Calculated properties

the aqueous oxidation of the Si-Si bond of Si(SiH3)F2-SiH3 (a cluster model of silicon) by H2O2 with H3O⁺, 3 further explicit waters, etchant at 1 mol/L, its parts already together, multistep oxidation / ωB97M-V/C-PCM//B3LYP-D4 (remark: this method missed its lab check) / relative Gibbs energy of the pre-reactive complex (25 °C, separated reactants as zero): 23.0 kJ/mol / ΔGIM relative to the sum of the isolated reactants (adduct intermediate, T = 25 °C): 65.3 kJ/mol / Gibbs free energy change from the separate reactants to transition state 2 (Si–O bond formation, Si–Si and O–O bond rupture, H transfer) at 25 °C: 105.2 kJ/mol / G(product complex) − G(separated reactants) at 25 °C: -543.1 kJ/mol
Si–O bond cleavage in Si(OH)F2-OSiH3 (a cluster model of SiO2) by F⁻ in aqueous solution, 2 extra explicit H2O, [etchant] = 1 M, associative pathway / r2SCAN-D4/SMD//B3LYP-D4 (remark: this method missed its lab check) / relative Gibbs energy of the pre-reactive complex (25 °C, separated reactants as zero): -13.2 kJ/mol / Gibbs energy of activation Δ‡G for TS1 measured from the isolated reactants (formation of the Si-F bond, 25 °C): -1.0 kJ/mol / ΔG of the first intermediate (adduct) vs. separated reactants at 25 °C: -31.5 kJ/mol / ΔG(separated reactants → adduct Int2) at 25 °C: -1.6 kJ/mol / free energy of TS3 with respect to the isolated reactants at 25 °C for Si–O bond cleavage with 2 hydrogen transfers: 30.1 kJ/mol / G(product complex) − G(separated reactants) at 25 °C: -27.9 kJ/mol
breaking of the germanium-germanium bond in GeH2(OH)-GeH3 (a molecular model of germanium) by liquid water, +3 explicit H2O, pure H2O, direct, no adduct / LC-ωPBE-D3(BJ)/SMD//B3LYP-D4 (remark: this method missed its lab check) / relative Gibbs energy of the pre-reactive complex (25 °C, separated reactants as zero): 16.2 kJ/mol / ΔG‡ relative to separated reactants at 25 °C (TS1: Ge–O forming, Ge–Ge breaking, H transfer): 160.1 kJ/mol / Gibbs free energy of the intermediate (bond cleaved, new group on the central atom) relative to the separated reactants at 25 °C: 148.7 kJ/mol / G(product complex) − G(separated reactants) at 25 °C: 10.1 kJ/mol
reaction of the OH⁻ anion with ZrF3–OZr(OH)3 (model compound for ZrO2) that cleaves the Zr–O linkage in water, microsolvated by 3 additional H2O, c(etchant) = 1 mol/L, bond hydrolysis / PBE0-D3(BJ)/SMD//B3LYP-D4 (remark: this method missed its lab check; includes the metal's uptake of water; the metal may hold too few waters; forms with a further bridge, which can be much lower, were left out) / relative Gibbs energy of the pre-reactive complex (25 °C, separated reactants as zero): -115.1 kJ/mol / Gibbs energy of activation Δ‡G from separated reactants (zirconium–oxygen bond cleavage, T = 25 °C): -59.8 kJ/mol / G(product complex) − G(separated reactants) at 25 °C: -98.3 kJ/mol